the reaction NH3* + F* → NH2* + HF* on Ru(0001) precovered with 11.8 F per nm², 1.02 nm² cell; harmonic transition-state theory on rev-vdW-DF2 (remark: this method missed its lab check on clean surfaces' barriers); log10 of the forward rate constant in s⁻¹ (200 °C, per site at unit coverages) -3.4; log10 of the forward rate constant in s⁻¹ (300 °C, per site at unit coverages) -0.6; log10 of the forward rate constant in s⁻¹ (400 °C, per site at unit coverages) 1.4
amorphous In₂O₃, O atom (of a hydroxyl; neighbours In at 2.22 Å (which has 6 O), In at 2.25 Å (6 O), In at 2.27 Å (6 O); H at 0.985 Å; 0.98 Å from the defect) at interstitial H (charge +1; as a hydroxyl; nearest metals In at 2.4 Å, In at 2.7 Å, In at 2.8 Å, In at 2.9 Å and In at 3.7 Å); r2SCAN (remark: not checked against measurements; a learned potential made the glass; without the cell's charged background, about 0.2 eV higher per unit of positive charge; with the core hole its sign may differ); initial-state O 1s binding-energy shift (relative to its element's mean in the defect-free film) 0.94 eV; initial-state O 1s binding-energy shift (relative to the same atom without the defect) 1.63 eV